Simulation summary

1. KLaRu<sub>2</sub>O<sub>6</sub> (space group No. 38), substitutional Ta impurity at the Ru site (Ta<sub>Ru</sub>), 1 out of 6: SevenNet-0 (machine-learned potential) substitution energy -6.45 eV
2. ZrTiO4 (space group Pmc21), Cl substituting for O (next to 1 Ti and 2 Zr), 1 in 16: RPBE (remark: doubtful: it includes the strain energy of another functional's geometry) substitution energy 3.15 eV
3. GeSi3C4 (space group P3m1), N substituting for C (site 1 of 4), 1 in 16: PET-OMat-S (machine-learned potential) substitution energy -0.88 eV
4. Ti<sub>4</sub>Pt<sub>4</sub>Ge<sub>3</sub>Si (space group No. 38), substitutional Sc impurity at the Ti site (Sc<sub>Ti</sub>) (site 2 of 3), 1 out of 8: optB88-vdW (remark: doubtful: it includes the strain energy of another functional's geometry) substitution energy -0.16 eV
5. Pb<sub>4</sub>S<sub>3</sub>Se (space group No. 123), substitutional P impurity at the S site (P<sub>S</sub>) (site 1 of 2), 1 out of 12: MACE-MPA-0 (machine-learned potential) substitution energy 1.69 eV
6. RuAl<sub>2</sub> (space group No. 139), substitutional Fe impurity at the Ru site (Fe<sub>Ru</sub>), -0.5% (001) epitaxial strain, dopant fraction 1/9: GGA-PBE (remark: doubtful: it includes the strain energy of another functional's geometry) substitution energy 1.05 eV
7. SrTiO<sub>3</sub> (space group No. 160), substitutional In impurity at the Ti site (In<sub>Ti</sub>), 1 out of 7: r²SCAN+rVV10 (remark: doubtful) substitution energy 7.49 eV
8. CoCuGa<sub>3</sub> (space group No. 156), substitutional Ir impurity at the Co site (Ir<sub>Co</sub>), 1 out of 6: PET-OMat-S (machine-learned potential) substitution energy -0.38 eV
9. Ag6SnSb (space group Pmm2), Zn substituting for Sn, 1 in 4: GGA-PBE substitution energy 0.07 eV
10. Nb2TaCN2 (space group I4mm), S substituting for N (next to 2 Nb and 4 Ta), 1 in 10: MACE-MPA-0 (machine-learned potential) substitution energy 1.10 eV
11. HfZrTi<sub>2</sub>N<sub>4</sub> (space group No. 139), substitutional Mo impurity at the Hf site (Mo<sub>Hf</sub>), 1 out of 4: PET-MAD-S 1.6 (machine-learned potential) substitution energy 3.07 eV
12. In<sub>2</sub>AlAsSb<sub>2</sub> (space group No. 156), substitutional Se impurity at the Sb site (Se<sub>Sb</sub>) (next to 1 Al and 3 In), 1 out of 8: vdW-DF2 (remark: doubtful: it includes the strain energy of another functional's geometry) substitution energy -0.81 eV